Calculated properties

Q: What does DFT (r2SCAN) give for a neutral Au-on-Br antisite in Ba2AuO2Br (R-3m) (24-atom cell, from the pure elements)?
A: The formation enthalpy is 3.6 eV.

Task: estimate the HSE12s result for the (010) surface plane of monoclinic TaW2Mo4 (Cm, monoclinic) (7.9 Å film).
Answer: near-Fermi-level density of states (DOS, window half-width ≈ 0.2 eV) 0.742 states/eV per atom

Task: estimate the DFT-PBEsol result for Sc5Sb4Bi (Immm).
Answer: ΔEf -0.9 eV atom⁻¹

Q: What does DFT-PBEsol give for a Sn atom occupying a Nb lattice site (next to 12 Co and 4 Nb) in trigonal TiNb3Co8 (P3m1, trigonal) (1 in 9)?
A: The near-Fermi-level density of states (DOS, window half-width ≈ 0.4 eV) is 1.398 states/eV per atom, the spin polarization near EF is -7.69 %, the total spin magnetic moment of the cell is 8.808 μ_B and the largest local spin magnetic moment μ_spin is 0.559 μ_B.

Task: estimate the r²SCAN+rVV10 result for a neutral Pt-on-Co antisite (next to 6 Co, 4 Cu and 2 Pt) in Co3PtCu4 (P2/m) (32-atom cell).
Answer: near-Fermi-level density of states (DOS, window half-width ≈ 0.4 eV) 0.641 states/eV per atom, spin polarization near EF -55.29 %, total spin magnetic moment of the cell 22.14 μ_B and largest local spin magnetic moment μ_spin 2.030 μ_B

Q: What does hybrid DFT (HSE06) give for a neutral Te monovacancy (site 2 of 2) in trigonal Ta2WSe4Te2 (P3m1, trigonal) (36-atom cell, from the pure elements) (remark: doubtful: it includes the strain energy of another functional's geometry)?
A: The formation enthalpy is 2.4 eV.

Q: What does DFT-PBEsol give for Y3Cu4Si2Ge2 (Cm)?
A: The near-Fermi-level density of states (DOS, window half-width ≈ 0.4 eV) is 0.244 states/eV per atom and the E_mix (ref. Y3Cu4Si4 and Y3Cu4Ge4, both Immm) is 0.818 meV per atom.

Q: What does DFT (r2SCAN) give for the (100) surface plane of tetragonal FeRh2Co (I-4m2, tetragonal) (3.6 Å film)?
A: The total magnetic moment per atom is 1.8 μB per atom.

Q: What does DFT (r2SCAN) give for a neutral Ge vacancy (site 2 of 3) in Ca2Pt3NiGe4 (P-4m2) (30-atom cell)?
A: The near-Fermi-level density of states (DOS, window half-width ≈ 0.4 eV) is 0.523 states/eV per atom.

Q: What does hybrid DFT (HSE06) give for tetragonal Pb5SSe3Te (I4mm, tetragonal)?
A: The ΔEf is -0.5 eV atom⁻¹.

Q: What does r²SCAN+D3(BJ) give for a P atom occupying a Se lattice site (site 1 of 7) in trigonal Hf4SnS3Se7 (P3m1, trigonal) (14.3% P)?
A: The computed energy gap between occupied and unoccupied states is 0.000 eV.

Q: What does revPBE0 give for a Ge atom occupying a Mo lattice site in 2H-MoTe2 (1 in 8) (remark: doubtful: the moment doesn't fit the electron count, so bands are partly filled on this k-mesh)?
A: The total spin magnetic moment of the cell is 1 μ_B and the largest local spin magnetic moment μ_spin is 0.408 μ_B.

Q: What does OFR2 give for the (001) surface plane of tetragonal TaNbC2 (I4_1/amd, tetragonal) (11.1 Å film)?
A: The near-Fermi-level density of states (DOS, window half-width ≈ 0.2 eV) is 0.362 states/eV per atom.

Q: What does hybrid DFT (HSE06) give for the (10-10) surface plane of hexagonal AuZn5 (P-62m, hexagonal) (12.4 Å film)?
A: The work function is 3.7 eV.

Q: What does rVV10 give for an atomically thin sheet of tetragonal FeWO4Cl (P4/nmm, tetragonal) (2 layers) (remark: not the ground state)?
A: The effective mass of electrons is 1.36 m_0.

Task: estimate the BEEF-vdW result for the (110) surface plane of tetragonal CrPd4Au4 (I4/mmm, tetragonal) (11.9 Å film) (remark: not the ground state).
Answer: work function 5.3 eV